Computed values

Task: estimate the HSE06 ΔSCF on r2SCAN+rVV10 geometries result for a surface In atom (bonded to 3 P, and to Cl of the adsorbate; 0.2 Å below the adsorbate-free surface's top heavy atom) beside reacted SiH2Cl2 (split into ClH2Si (on P) and Cl (on In)) on InP(110) (clean surface) (adsorbate coverage of 0.68 per nm²) (remark: its lab check passed, but had no case like this; other products may be lower).
Answer: core-level In 3d5/2 binding-energy shift (relative to the substrate's own line) 0.09 eV

Task: estimate the PBE0-D3(BJ)/SMD//B3LYP-D4 result for aqueous-phase oxidation of SiH₃-H at the Si-H bond by the ClO⁻ anion (explicit solvation by 3 extra waters, 1 molar etchant, oxidation in more than one elementary step) (remark: this method missed its lab check; the change with temperature is unreliable; only the oxidant's O transfer was searched, and its Cl transfer may be much faster).
Answer: log10 of the Eyring rate per bond in s⁻¹ (80 °C, 1 mol/L of etchant) 0.6

Q: What does r2SCAN give for a Ga atom (bonded to 5 O; 3.71 Å from the defect) at an O vacancy holding one H (charge +1; as H on metal; the missing O was bonded to 3 Ga; nearest metals Ga at 2.0 Å, Ga at 2.1 Å, Ga at 2.2 Å, In at 3.5 Å and In at 3.7 Å) in indium gallium oxide (amorphous, 1 In per 5 Ga) (remark: not checked against measurements; a learned potential made the glass; without the cell's charged background, about 0.2 eV higher per unit of positive charge; with the core hole its sign may differ)?
A: The initial-state Ga 1s binding-energy shift (relative to its element's mean in the defect-free film) is -0.35 eV and the initial-state Ga 1s binding-energy shift (relative to the same atom without the defect) is -0.03 eV.

Task: estimate the r2SCAN+rVV10 result for the reaction Zn(C2H5)2(g) → ZnC2H5* + C2H5* (dissociative adsorption; ZnC2H5 goes to the As atom and C2H5 to the Ga atom) at two bonded surface atoms (bare Ga and bare As) on GaAs(110) clean surface (1.35 nm² slab cell) (remark: this method missed its lab check on barriers; no saddle was found; the barrier from the intact adsorbed state is unknown).
Answer: activation barrier (from the start of the path) 0.00 eV

Q: What does r2SCAN on r2SCAN+rVV10 geometries give for an Al atom (bonded to O and 2 C, and to N of the surface) of intact adsorbed AlMe2(OiPr) on bare GaN(10-10) (coverage 1.01 per nm²) (remark: at best metastable, as a reacted form is lower)?
A: The Bader charge of Al (ground state) is 2.35 e, the Bader charge of Al (with the core hole, counting its charge) is 2.52 e and the adsorbate's gain of Bader electrons with the core hole (which overstates the charge transfer) is 0.24.

Task: estimate the r2SCAN on r2SCAN+rVV10 geometries result for an N atom (in C7H13N2Ti; bonded to 2 H and Ti; accepting an H bond from N, donating an H bond to N) of the adsorbed product of the step N-Ti(C5H5)(NMe2)2* + NH3 → N-Ti(C5H5)(NH2)(NMe2)* + HNMe2 (earlier: TiCp(NMe2)3 binds at N-H and loses NMe2 as HNMe2) on (111)-oriented TiN with one NH on every N site of the next growth layer (adsorbate coverage of 1.08 per nm²) (remark: an idealized termination; the product may have lower forms).
Answer: Bader charge of N (ground state) -1.29 e

Q: What does HSE06-D3(BJ)//r2SCAN+rVV10 give for the reaction O-SiF3* + H2O → O-SiF2(OH)* + HF (co-reactant's ligand exchange; following O-H* + SiF4 → O-SiF3* + HF; the grafted Si is bonded to one O of the surface) on low-cristobalite SiO₂(101) carrying 4.9 single (Q³) SiOH groups per 100 Å² (periodic cell with a 1.63 nm² cross section) (remark: not checked against measurements)?
A: The adsorption energy before reaction (negative if bound) is -0.73 eV, the reaction energy (from the separated reactants to the separated products) is 0.09 eV, the reaction energy (from the separated reactants to the separated products, at the best site found) is 0.04 eV, the reaction energy (from the separated reactants to the adsorbed products, before desorption) is -0.56 eV and the desorption energy of the gaseous product is 0.65 eV.

Q: What does PBEsol on r2SCAN geometries give for Pd migration by the vacancy mechanism in Ni2Al3 [P-3m1] (on Al's site, paired with a vacancy of Al) (remark: not checked against measurements; activation energies built on it missed their lab check)?
A: The migration barrier (within the (001) plane) is 1.41 eV, the upper bound on the migration barrier (in all three dimensions) is 2.03 eV and the top of the highest hop in which the guest moves (above the lowest guest-vacancy pair) is 1.41 eV.

Task: estimate the LAK on r2SCAN geometries result for BP (F-43m) with C on 1.56% of the B sites (6.7×10²⁰ cm⁻³) (periodic array of neutral dopants, at the undoped r2SCAN lattice, no spin-orbit coupling) (remark: not checked against measurements; the Fermi level is uncertain).
Answer: Fermi level above the conduction band edge 0.141 eV

Q: What does PW6B95-D3(BJ)//ωB97X-D3(BJ) give for the entrance-channel complex of the gas-phase PtCl₂(CO) + SiHCl₃ → PtH(SiCl₃)Cl₂(CO) oxidative addition (spin-zero state) (remark: not checked against measurements)?
A: The enthalpy at 298 K relative to the separated reactants is -71.6 kJ/mol.

Q: What does HSE06 give for the S(N)-V(Al) associate in AlN (charge 0, spin 1, about Cs symmetry, nucleus: Al with 3 N at 1.86 to 1.87 Å and 1 S at 2.25 Å, 3.83 Å from the atom with the most spin, mean of 2 alike)?
A: The quadrupole coupling eQVzz/h of ²⁷Al is 9.20 MHz, the field-gradient asymmetry η is 0.14, the net spin on the atom (in its Voronoi cell) is 0.010 electrons, the net p spin on the atom (in its PAW sphere) is 0.003 electrons and the net d spin on the atom (in its PAW sphere) is 0.002 electrons.

Q: What does harmonic transition-state theory on rev-vdW-DF2 give for Co(CO)₃(NO)* dissociation into Co(CO)₂(NO)* and CO* on Co(0001) (remark: this method missed its lab check on barriers; a ligand is bound by another atom than usual; the barrier may be far too high, as the top wasn't joined to the reactant; it probably has a faster way to split; no saddle, as the path falls straight to the products)?
A: The log10 of the forward rate constant in s⁻¹ (200 °C) is 10.0, the log10 of the forward rate constant in s⁻¹ (300 °C) is 10.4 and the log10 of the backward rate constant in s⁻¹ (300 °C, per site at unit coverages) is 7.7.

Task: estimate the DD-PBE0 on HSE06 geometries result for vanadium (V, which isn't a vacancy) on Zr's site in monoclinic ZrO2 [P21/c] (charge 0, spin 1/2, about C1 symmetry, nucleus: Zr with 7 O at 2.07 to 2.28 Å, 3.31 Å from the atom with the most spin) (remark: not checked against measurements).
Answer: quadrupole coupling eQVzz/h of ⁹¹Zr -29.5 MHz

Task: estimate the r2SCAN result for the Al(Ga)-Li(Ga) associate in monoclinic Ga₂O₃ (-2 charge state, on the gallium site with 6 oxygen neighbors between 1.94 and 2.07 Å).
Answer: Bader charge of Ga (one atom 2.7 Å from the defect's centre) 2.00 e, Bader charge of Ga (one atom 2.8 Å from the defect's centre) 1.89 e, Bader charge of O (one atom 3.2 Å from the defect's centre) -1.39 e, Bader charge of O (one atom 3.4 Å from the defect's centre, the lower in value of 2 sorts there) -1.37 e, Bader charge of O (one atom 3.4 Å from the defect's centre, the higher in value of 2 sorts there) -1.31 e and Bader charge of O (one atom 3.5 Å from the defect's centre) -1.31 e

Task: estimate the r2SCAN result for the ZnTe (111) surface [F-43m, no. 216] (step-cut slab, t = 21.2 Å, 2D cell parameters 8.65 Å, 8.65 Å and 60°, on one side, Zn at 1.41 Å inward of the atom nearest the vacuum) (remark: may depend on the slab's thickness).
Answer: Bader charge 0.61 e and shortest Zn-Te distance 2.574 Å

Task: estimate the LAK on r2SCAN geometries result for an H atom (neighbours Zn at 1.72 Å (which has 4 O), In at 1.96 Å (5 O); nearest O at 2.58 and 2.58 Å) at an O vacancy with one H 4.4 Å away (charge +1; as H on metal; the missing O was bonded to 2 Ga and 1 Zn; the metals nearest to the vacant site are Ga at 1.8 Å, Ga at 2.0 Å, Zn at 2.7 Å, Zn at 2.9 Å and Zn at 3.2 Å) in melt-quenched amorphous InGaZnO₄ (quench rate 3 K/ps) (remark: such values missed their lab check, which had only other elements; a learned potential made the glass).
Answer: quadrupole coupling C_Q of ²H 0.037 MHz and field-gradient asymmetry η 0.62